Calculated properties

Within PBEsol, Nb3 O10 V1 (P1) (biaxially strained by +0.8% in the (001) plane) is found to have a strain energy of 0.817 meV atom⁻¹ and an average in-plane normal stress (+ tensile, − compressive) of 1.608 GPa.
In1 O7 Sc1 Si2 (Imma) ((001) in-plane biaxial strain of -3%, no out-of-plane cell relaxation) was studied in PET-MAD-S 1.6 (machine-learned potential), where its strain energy equals 35.41 meV atom⁻¹ and its average in-plane normal stress (+ tensile, − compressive) equals -21.67 GPa.
CuAu-ordered Ga2PAs (biaxially strained by -1% in the (001) plane) was studied in WC, where its strain energy equals 1.730 meV atom⁻¹ and its average in-plane normal stress (+ tensile, − compressive) equals -1.289 GPa.
Within PET-OMat-S (machine-learned potential), D019 Ti3In (P63/mmc) (biaxially strained by -1% in the (0001) plane) is found to have a strain energy of 1.842 meV atom⁻¹ and an average in-plane normal stress (+ tensile, − compressive) of -1.956 GPa.
Within EAM (force field), Co5AlCu (I4mm) (+1.6% biaxial strain in the (001) plane) (remark: doubtful: it relaxed to a cell whose proportions differ from the given one's by over 8%) is found to have a strain energy of 1.651 meV atom⁻¹ and an average in-plane normal stress (+ tensile, − compressive) of 1.321 GPa.
Cs1 Te5 Ti1 U1 (Pmma) (biaxially strained by +2.4% in the (001) plane) was studied in SevenNet-l3i5 (machine-learned potential), where its strain energy equals 4.020 meV atom⁻¹ and its average in-plane normal stress (+ tensile, − compressive) equals 0.730 GPa.
C6 F1 I2 N3 O6 (C2) (-1% uniaxial deformation along [001]) was studied in r2SCAN+D3(BJ), where its strain energy equals 0.049 meV atom⁻¹ and its uniaxial stress (tension positive) equals -0.102 GPa.
As3 Ga4 In1 P2 (Imm2) (-1% uniaxial deformation along [010]) was studied in PET-OMat-S (machine-learned potential), where its strain energy equals 0.754 meV atom⁻¹ and its uniaxial stress (tension positive) equals -1.054 GPa.